| Crystal | Symmetry | Case | Method | Remark | min. stable charge state [e] |
|---|---|---|---|---|---|
| zinc-blende Si0.5Ge0.5 | F-43m, cubic | F_i–B_Si, chemically ordered alloy | hybrid DFT (HSE06) | B_Si–F_i can rearrange into a lower defect; shallow levels aren't counted | -2 |
| monoclinic hafnium(IV) oxide | P21/c, monoclinic | H_i–Ba_Hf | hybrid DFT (HSE06) | shallow levels aren't counted | -3 |